DFT results

According to r2SCAN+U, Na₂Cr(CO₃)(PO₄) in P2₁/m has a TCW of -8.8 K.
At the r2SCAN+rVV10 level, SeS₂ in P1 shows a Pugh's ratio B/G of 1.78, a speed of longitudinal sound waves of 2.56 km/s, a transverse wave speed cT of 1.45 km/s, a Debye sound velocity vD of 1.61 km/s, a θ_Debye of 158 K and a κL,min of 0.33 W/mK.
At the HSE06 level, MgZnGe₂O₆ in C2/c shows a calculated bandgap of 4.4 eV.
At the r2SCAN+rVV10 level, TlPbO₂Br in P2₁/m shows a shortest Tl–O distance of 2.21 Å, a shortest Pb–O distance of 2.36 Å and a shortest Tl–Br distance of 2.65 Å.
At the r2SCAN level, ZrFeZn4 in F-43m shows a magnetic moment per atom of 0.0 μB/atom.
According to r2SCAN, RbBe₄P₃ in P4/mmm has a mean atoms-in-molecules (AIM) basin volume for Rb of 25.2 Å^3, a mean atoms-in-molecules (AIM) basin volume for Be of 2.2 Å^3 and a mean atoms-in-molecules (AIM) basin volume for P of 32.1 Å^3.
According to r2SCAN, Sr₃Ga₂ in C2/c has a C11 of 46.5 GPa, a C12 of 15.5 GPa, a C13 of 21.1 GPa, a C22 of 40.1 GPa, a C23 of 18.8 GPa and a C33 of 52.1 GPa.
According to r2SCAN, Rb2KYF6 in P21/c has an electron effective mass me* at 7° from the (001) normal of 0.54 m_0 and an effective electron mass m*e (⊥ to that direction) of 0.55 m_0.
According to r2SCAN+rVV10, K₃CeSc₃Se₈ in R3̄m has an electron occupation of the 4p subshell per selenium atom of 4.8 and a band center ε_4p − E_VBM of occupied Se states of -1.68 eV.
According to r2SCAN, RaHg₄ in I4/mmm has an abs. cross section per particle volume (small sphere in water, 400–700 nm) of 20 μm²/μm³ and an abs. cross section per particle volume (small sphere in water, 700–1350 nm) of 5.4 μm²/μm³.
At the r2SCAN+U level, NaNiAlF₆ in P4₂nm shows an electron occupation of the 3d subshell per nickel atom of 8.1, a band center ε_3d − E_VBM of occupied Ni states of -1.41 eV, an electron occupation of the 3p subshell per aluminum atom of 0.5, a band center ε_3p − E_VBM of occupied Al states of -3.89 eV, an electron occupation of the 2p subshell per fluorine atom of 5.7 and a band center ε_2p − E_VBM of occupied F states of -2.59 eV.
According to r2SCAN, Ca₂Pd₃Si₅ in Ibam has a shortest Pd–Si distance of 2.41 Å and a shortest Ca–Si distance of 3.08 Å.
According to r2SCAN, In₅Sn in C2/m has an average In Bader charge of 0.03 e and an average Sn Bader charge of -0.16 e.
At the r2SCAN+rVV10 level, Cs₂CuMnS₄ in Fddd shows a shortest Mn–S distance of 2.13 Å, a shortest Cu–S distance of 2.27 Å and a shortest Cs–S distance of 3.48 Å.
At the r2SCAN level, Na₂O in Fm3̄m shows a mean atoms-in-molecules (AIM) basin volume for Na of 9.1 Å^3 and a mean atoms-in-molecules (AIM) basin volume for O of 23.4 Å^3.
At the r2SCAN level, KBrF₂ in R3̄m shows an electron occupation of the 3p subshell per potassium atom of 6.0, a band center ε_3p − E_VBM of occupied K states of -11.20 eV, an electron occupation of the 4p subshell per bromine atom of 4.6, a band center ε_4p − E_VBM of occupied Br states of -1.46 eV, an electron occupation of the 2p subshell per fluorine atom of 5.5 and a band center ε_2p − E_VBM of occupied F states of -3.24 eV.
According to r2SCAN+rVV10, InSe₃ in P1 has a C44 of 17.3 GPa, a C55 of 12.2 GPa, a C66 of 10.6 GPa, a C14 of 4.5 GPa, a C15 of 3.0 GPa and a C16 of -0.6 GPa.
According to r2SCAN, Y3GaAl2 in P-3m1 has an E_form of -0.5 eV per atom.
According to r2SCAN+rVV10, C₂H₅ClN₄ in P2₁/c has a mean atoms-in-molecules (AIM) basin volume for C of 8.6 Å^3, a mean atoms-in-molecules (AIM) basin volume for H of 3.7 Å^3, a mean atoms-in-molecules (AIM) basin volume for N of 13.3 Å^3 and a mean atoms-in-molecules (AIM) basin volume for Cl of 34.4 Å^3.
At the r2SCAN level, BaB4O7 in Pmn21 shows a mean atoms-in-molecules (AIM) basin volume for Ba of 20.8 Å^3, a mean atoms-in-molecules (AIM) basin volume for B of 1.2 Å^3 and a mean atoms-in-molecules (AIM) basin volume for O of 11.6 Å^3.
According to r2SCAN+rVV10, Sr3MgI6Br2 in C2/m has a mean atoms-in-molecules (AIM) basin volume for Sr of 20.3 Å^3, a mean atoms-in-molecules (AIM) basin volume for Mg of 6.7 Å^3, a mean atoms-in-molecules (AIM) basin volume for I of 54.0 Å^3 and a mean atoms-in-molecules (AIM) basin volume for Br of 45.8 Å^3.
According to r2SCAN, the 121Sb Mössbauer effect in Ca₇Sb₃O₂ in I4/mmm has a site-averaged isomer shift δIS (rel. to InSb) of 1.87 mm/s.
According to r2SCAN, GdBi₂AuO₆ in P2/m has an effective mass of electrons of 0.95 m_0.
According to r2SCAN, Y₃Pt₄Si₄ in Immm has an electron occupation of the 4d subshell per yttrium atom of 2.0, a band center ε_4d − EF of occupied Y states of -2.82 eV, an electron occupation of the 5d subshell per platinum atom of 9.0, a band center ε_5d − EF of occupied Pt states of -4.27 eV, an electron occupation of the 3p subshell per silicon atom of 3.0 and a band center ε_3p − EF of occupied Si states of -3.76 eV.